Calculated properties

Within PBEsol+D3(BJ), MgAgCl$_3$ (R-3) (+1.5% (0001) biaxial strain) (remark: doubtful: it relaxed to a cell whose proportions differ from the given one's by over 8%) is found to have a volume per atom of 20.5 Å^3/atom.
Within MACE-MPA-0 (machine-learned potential), PtPd$_4$Bi (C2/m) is found to have a volume per atom of 16.9 Å^3/atom.
Within GLLB-SC, YSH (P6$_3$/mmc) is found to have a calculated direct gap E$_g$,dir of 3.822 eV.
SrAgPdGe$_2$ (I-4m2) was studied in PBEsol+DMFT, where its largest screened d-shell local moment in the paramagnetic phase equals 0.018 Bohr magnetons, its maximum instantaneous local moment of a d shell equals 0.676 Bohr magnetons and its quasiparticle mass enhancement 1/Z equals 1.007.
Within hybrid DFT (HSE06), RuAl2 (Fddd) (+1.5% uniaxial strain along [010]) (remark: without LO-TO splitting) is found to have a highest-frequency Γ mode without LO–TO splitting of 481 cm-1.
Sn$_2$PbSi (I-42d) (uniaxial strain ∥ [110]: -2%) was studied in r2SCAN+SOC, where its density of states within about 0.2 eV of the Fermi energy equals 0.052 states/eV per atom.
Within GW (G₀W₀@r2SCAN), Al2CS (P-4m2) (at 3 GPa) is found to have a calculated direct gap E$_g$,dir of 2.487 eV.
Within GFN1-xTB (tight binding), InGa2AlP4 (P-4m2) (+1% biaxial strain in the (001) plane) is found to have an energy relative to the unstrained structure of 1.358 meV per atom and a mean in-plane normal stress in the tension-positive convention of 0.936 GPa.
Sc$_2$GaN$_3$ (C2/c) was studied in DFT (PBEsol), where its volume per atom equals 10.6 Å^3/atom.
Within DFT (r2SCAN), rock-salt MgSe (Fm-3m) (-1.5% uniaxial strain along [111]) is found to have a lattice thermal conductivity (κ$_{xx}$ + κ$_{yy}$ + κ$_{zz}$)/3 at 300 K of 11.43 W/(m·K), an in-plane (⊥ c) lattice thermal conductivity at 300 K of 11.17 W/(m·K), a c-axis component of the lattice thermal conductivity tensor at 300 K of 11.95 W/(m·K) and a κ$_l$,avg (300 K, no isotope scattering) of 11.83 W/(m·K).
PtNiSe$_4$ (P2/m) (at the lattice parameters of PtNiS$_4$) was studied in vdW-DF-cx (remark: doubtful: it relaxed to a cell whose proportions differ from the given one's by over 8%), where its density of states within about 0.2 eV of the Fermi energy equals 0.459 states/eV per atom.
Within DFT-LDA, MoVP (P-62m) (on the lattice of NbVP) is found to have a calculated electronic band gap of 0.00 eV.
ordered Cd$_{0.8}$Zn$_{0.2}$S (I-4m2) was studied in TASK, where its calculated electronic band gap equals 2.73 eV.
ordered ZrS$_{1.5}$Se$_{0.5}$ (C2/m) was studied in rVV10 (remark: without LO-TO splitting), where its highest-frequency Γ mode without LO–TO splitting equals 311 cm-1.
Sr$_6$SnPbNF (F-43m) was studied in GW (G₀W₀@r2SCAN), where its calculated electronic band gap equals 0.54 eV.
Within MS2, TaMo$_2$AlB$_8$ (P6/mmm) is found to have a density of states within about 0.4 eV of the Fermi energy of 0.301 states/eV per atom.
Within hybrid DFT (HSE06), Zn$_6$TaV$_3$O$_{16}$ (Cm) is found to have a volume per atom of 11.5 Å^3/atom.
Al3PSb2 (I-4m2) (+1% biaxial strain in the (110) plane) was studied in DFT (r2SCAN) (remark: without LO-TO splitting), where its highest-frequency Γ mode without LO–TO splitting equals 386 cm-1.
NaLi$_2$BiI$_6$ (R3) (+3% (0001) biaxial strain) was studied in DFT (r2SCAN), where its unit-cell edge length a equals 7.920 Å, its cell parameter along the c axis equals 20.68 Å, its density ρ equals 4.468 g/cm³, its average distance from each atom to its closest neighbor equals 3.040 Å, its shortest center-to-vertex distance in the I coordination polyhedron equals 2.975 Å and its longest I–neighbour distance in the first coordination sphere equals 3.309 Å.
Mo$_2$CuGa (Pmmm) was studied in PET-MAD-S 1.6 (machine-learned potential), where its lowest Γ-point phonon frequency excluding acoustic modes (imaginary reported as negative) equals 49.91 cm-1.
Within RPA@r2SCAN, Au2In2Sb (P-3m1) is found to have an E$_{form}$ of -0.07 eV per atom.
Within DFT (r2SCAN), LuTlS$_2$ (R-3m) is found to have a calculated electronic band gap of 1.46 eV.
Within MACE-MPA-0 (machine-learned potential), MgCo2B2 (I4/mmm) is found to have an E$_{form}$ of -0.26 eV per atom.
Within LAK, Sc$_8$In$_2$AlGa (Imm2) is found to have a density of states within about 0.4 eV of the Fermi energy of 1.024 states/eV per atom.